{"compound": "a regular Si-Si bond near the interface of SiO2 on Si0.75Ge0.25(001) strained to Si", "system": "1.6 Å into the Si0.75Ge0.25 from interface 1, total charge 0, reaction: Si-Si + HF → Si-F + H-Si", "method": "RPBE", "remark": "one path at one site in one model; the products have a lower arrangement; not checked against measurements", "reverse energy barrier [eV]": 1.35, "ΔE = E_final − E_initial [eV]": 0.58}
{"compound": "otherwise H-covered Si(001)-2×1 with rebonded SB steps", "system": "reaction Ge2H6(g) → GeH3* + GeH3* (dissociative adsorption) at the two atoms of the upper terrace's last dimer (bare Si and bare Si), 4.73 nm² cell", "method": "HSE06-D3(BJ)//r2SCAN+rVV10", "remark": "r2SCAN+rVV10 missed its lab check on barriers; other bonds change too; the product isn't quite the equation's", "barrier for the reverse reaction [eV]": 1.42}
{"compound": "clean InP(110) slab", "system": "etch step *InF + F2(g) → *InF-F + F (on 1 P) (F2 splitting its F-F bond; once the site has reacted with 1 F2), periodic surface cell, 1.47 nm² in area", "method": "HSE06-D3(BJ)//r2SCAN+rVV10", "remark": "not checked against measurements; a barrierless path may exist; a higher saddle may lie on the way; a lower path may exist; the saddle covers only a later part of the step; the saddle covers only part of the step", "reverse activation barrier, Ea,rev [eV]": 0.05}
{"compound": "hydroxylated (0001) surface of α-quartz SiO2 with 9.7 geminal silanol groups nm⁻²", "system": "etch step (*O)2Si(OH)2 + HI(g) → (*O)2SiI(OH) + H2O(g) (HI replacing OH), periodic surface cell, 1.44 nm² in area", "method": "r2SCAN+rVV10", "remark": "this method missed its lab check on barriers; a higher saddle may lie on the way; the saddle covers only a later part of the step; the saddle covers only part of the step", "energy barrier of the back reaction from the adsorbed products [eV]": 0.72}
{"compound": "unpassivated TiN(100) surface", "system": "reaction Hf(NMe2)3* → Hf(NMe2)2* + NMe2* (further dissociation; following Hf(NMe2)4 → Hf(NMe2)3* + NMe2*; the grafted Hf is bonded to one N of the surface), slab model with a 1.16 nm² lateral cell", "method": "RPBE//r2SCAN+rVV10", "remark": "not checked against measurements; its electronic state is in doubt; other bonds change too", "barrier for the reverse reaction [eV]": 0.52}
{"compound": "a-InGaZnO4 with 6.9 OH/nm²", "system": "reaction O-H* + O-Hf(NMe2)3* → (O)2Hf(NMe2)2* + HNMe2 (later ligand exchange; following O-H* + Hf(NMe2)4 → O-Hf(NMe2)3* + HNMe2; the grafted Hf is bonded to one O and one OH of the surface), slab model with a 1.16 nm² lateral cell", "method": "HSE06-D3(BJ)//r2SCAN+rVV10", "remark": "r2SCAN+rVV10 missed its lab check on barriers; a lower path may exist; may be largely strain; one patch of a glass that a learned potential made; other bonds change too", "reverse barrier height with respect to the products in their adsorbed state [eV]": 0.91, "energetic span δE, max(Ej − Ei) with state j after state i, desorption included [eV]": 0.94}
{"compound": "oxygen vacancy near the a-Al2O3/a-InGa3Zn2O8 interface", "system": "1.2 Å into the amorphous Al2O3 from interface 1, total charge 0, reaction: the O vacancy + H2 → 2 H on its cations", "method": "r2SCAN+rVV10", "remark": "one path at one site in one model; the products have a lower arrangement; not checked against measurements", "reverse energy barrier [eV]": 0.82, "ΔE = E_final − E_initial [eV]": -0.27}
{"compound": "bare (001) face of tetragonal-phase SrTiO3, terminated by a SrO plane", "system": "etch step SF4(g) → F (on 2 Sr) + F (on 3 Sr and 1 Ti) + SF2 (on 2 O and 2 Sr) (SF4 breaking its S-F bond), periodic surface cell, 1.21 nm² in area", "method": "RPBE//r2SCAN+rVV10", "remark": "not checked against measurements; the path starts from an adduct; the saddle covers only a later part of the step; the saddle covers only part of the step", "reverse activation barrier, Ea,rev [eV]": 2.01}